When a defect pair of a Li-for-Mg substitution and a N-for-O substitution in MgO (charge +1, spin 1/2, about C1 symmetry, nucleus: Li with 1 N at 1.90 Å and 5 O at 1.92 to 2.30 Å, part of the defect, 1.9 Å from the atom with the most spin) is calculated with HSE06 hybrid DFT (remark: this charge is never the stable one), the ⁷Li principal hyperfine coupling constant of smallest magnitude is 2.87 MHz, the ⁷Li principal hyperfine coupling constant of intermediate magnitude is -4.84 MHz and the largest-magnitude principal value of the ⁷Li hyperfine tensor is -5.12 MHz.